Calculations on the band of the rock of CH3 bonded to C (mixed with the rock of CH2 bonded to C and Ru; the higher in wavenumber of 2 such; one mode per cell) at the reacting site after the step O-H* + Ru(EtCp)(dmpd) → O-Ru(dmpd)* + EtCpH (dmpd = 2,4-dimethylpentadienyl) on α-cristobalite SiO2(101) with 4.9 single silanols per nm² (1.6 nm² cell) with r²SCAN+rVV10 (remark: such values missed their lab check in r2SCAN+rVV10; the product may have lower forms) yield a harmonic frequency of 1083 1/cm.